Simulation summary

When a lead substitutional on indium in ScZr9In2 (P4/mmm, #123) (1 in 4) is calculated with r2SCAN+rVV10, the ΔE_sub is 0.2 eV.
We ran r2SCAN meta-GGA on RuBiO4 (Cmcm) and found that its magnetization M is 0.2 Bohr magnetons per atom.
We ran WC on the (110) surface of Y5ScAl4 (P4/mmm) (5.0 Å film) (remark: doubtful) and found that its D(E) averaged from about 0.2 eV below to about 0.2 eV above EF is 1.070 states/eV per atom.
When the neutral chlorine vacancy in ScHCl (R-3m, #166) (24-atom cell) is calculated with optB88-vdW, the D(E) averaged from about 0.4 eV below to about 0.4 eV above EF is 0.241 states/eV per atom.
When the neutral selenium vacancy (site 2 of 2) in a sheet of Hf2S3Se (36-atom cell, from the pure elements) is calculated with HSE06 hybrid DFT (remark: doubtful: it includes the strain energy of another functional's geometry), the formation energy is 3.7 eV.
When the neutral lanthanum vacancy in La2Cu3ZnAl4 (P-4m2, #115) (30-atom cell) is calculated with r2SCAN meta-GGA, the mean outward displacement of first-shell atoms from the defect site is -0.023 angstrom and the largest displacement magnitude among host-lattice atoms is 0.282 angstrom.
We ran DFT-LDA on Os2O2Br3Cl (C2, #5) (remark: doubtful) and found that its D(E) averaged from about 0.4 eV below to about 0.4 eV above EF is 0.260 states/eV per atom.
We ran HSE06 hybrid DFT on a cadmium substitutional on antimony in LaSn2Sb (P4/mmm, #123) (1 in 8) and found that its D(E) averaged from about 0.4 eV below to about 0.4 eV above EF is 0.493 states/eV per atom.
When Ca3Ag2Al7 (R-3m) is calculated with r2SCAN+SOC, the D(E) averaged from about 0.4 eV below to about 0.4 eV above EF is 0.362 states/eV per atom.
When Y4BiS3 (Cmmm, #65) is calculated with DFT (PBEsol), the D(E) averaged from about 0.4 eV below to about 0.4 eV above EF is 0.377 states/eV per atom.
When a (100) surface slab of WCo3 (about 8 Å thick ({0001} on the underlying hexagonal axes)) is calculated with r2SCAN meta-GGA, the magnetization M is 0.6 Bohr magnetons per atom.
We ran HSE06 hybrid DFT on Ba2Au6Tl3In3 (Pm, #6) and found that its E_f is -0.4 eV/atom.
When a (0 0 1)-oriented surface of Ba2PdGa2 (C2/m, #12) (10.6 Å film) is calculated with DFT (PBEsol), the D(E) averaged from about 0.2 eV below to about 0.2 eV above EF is 0.785 states/eV per atom.
When Ta4SeS11 (Pm, #6) is calculated with r2SCAN+D3(BJ), the theoretical density is 6.356 g/cc, the mean distance to the closest neighbouring atom is 2.469 angstrom, the a-axis length is 9.468 angstrom, the lattice parameter b is 3.394 angstrom, the length of lattice vector c is 9.821 angstrom and the lattice parameter β (conventional cell) is 107.0 deg.
When tantalum dioxide (P2_1/c, #14) is calculated with vdW-DF2 (remark: doubtful: it includes the strain energy of another functional's geometry), the E_f is -2.9 eV/atom.
As measured, ZrSSe (P-3m1) has a band gap of 1.46 eV (single crystal, n-type, approximate). When an atomically thin sheet of ZrSSe (Pmn2_1, #31) (5 layers) is calculated with TASK (remark: doubtful: the result may owe much to the strain of another method's geometry), the calculated energy gap is 1.4 eV.